## CoAsS (Pmn21)
r2SCAN results
ρ_calc: 6.25 g cm⁻³
energy above the convex hull of competing phases: -65 meV per atom
E_coh: 4.00 eV/atom
experiment: CoAsS (cobaltite, Pca21): density 6.33 g/cm³ (from specific gravity)

## Cs₂MgI₄ (I4/mmm)
r2SCAN+rVV10 results
ρ_calc: 4.21 g cm⁻³
energy above the convex hull of competing phases: 26 meV per atom
E_coh: 2.86 eV/atom

## RbAuBr2 (I4/mcm)
r2SCAN+rVV10 results
ρ_calc: 5.57 g cm⁻³
energy above the convex hull of competing phases: 47 meV per atom
E_coh: 2.95 eV/atom

## Cs₂SeBr₆ (P-3m1)
optB86b-vdW results
ρ_calc: 4.44 g cm⁻³

## Rb₂(OH)₂·H₂O (Imm2)
r2SCAN+rVV10 results
ρ_calc: 3.02 g cm⁻³
energy above the convex hull of competing phases: 26 meV per atom
E_coh: 3.52 eV/atom

## Fe₂AlMoO₆ (P1)
r2SCAN+U results
ρ_calc: 5.32 g cm⁻³
energy above the convex hull of competing phases: 67 meV per atom

## InPO4 (I-4)
r2SCAN results
ρ_calc: 3.35 g cm⁻³
E_coh: 4.99 eV/atom
experiment: InPO4 (Cmcm): density 4.9 g/cm³

## Be2Al2S5 (C2/c)
r2SCAN+rVV10 results
ρ_calc: 2.65 g cm⁻³
energy above the convex hull of competing phases: 108 meV per atom
E_coh: 4.55 eV/atom